According to harmonic transition-state theory on rev-vdW-DF2, Mo(CH3)I3* + H* → MoI3* + CH4* on Mo(110) (remark: this method missed its lab check on barriers; a bond is so stretched that an adsorbate may be little more than its pieces; the path may rise further; only an estimate, as no saddle converged) has a log10 of the reverse rate constant in s⁻¹ at 300 °C, per site at unit coverages of 4.8.